Na2HgPb [Cmcm], r2SCAN structure, axes c < b < a
functional: HSE06 + Boltzmann transport with a constant mean free path
remark: the same calculation in r2SCAN missed its lab check; a component's sign depends on the scattering that is assumed; so anisotropic that a polycrystal's value can lie far from the mean
ordinary Hall effect (OHE) coefficient in a weak a-axis magnetic field at 295 K (negative for electrons): 10.9 ×10⁻¹⁰ m³/C
ordinary Hall coefficient for B ∥ b and ωcτ ≪ 1 at 295 K (RH < 0 for electrons): 90.5 ×10⁻¹⁰ m³/C
ordinary Hall coefficient R0 in the low-field limit (T = 295 K, H ∥ c, negative for electrons): 83.2 ×10⁻¹⁰ m³/C
orientationally averaged weak-field ordinary Hall coefficient at 295 K: 61.5 ×10⁻¹⁰ m³/C